Computed values

Within HSE06@PBE, a (10-10)-oriented surface of Al3As3In3P2Sb in P31m (film 18.6 angstroms in thickness) is found to have a computed minimum vertical band gap of 1.655 eV.
A neutral Sb-on-Ga antisite (Sb_{Ga}) in ordered In0.5Ga0.5As0.5Sb0.5 in R3m (52-atom simulation cell) was studied in LDA, where its average outward displacement of the defect's nearest neighbors equals 0.228 Å and its displacement d_max of the most displaced host atom equals 0.326 Å.
In4Al3GaP8 in P3m1 was studied in GGA-PBEsol, where its average volume per atom equals 22.7 Å^3/atom.
Within GGA-PBEsol, a (100)-oriented surface of GaSbTi in Fdd2 (film 3.9 angstroms in thickness) is found to have a surface formation energy of 1.25 J/m^2.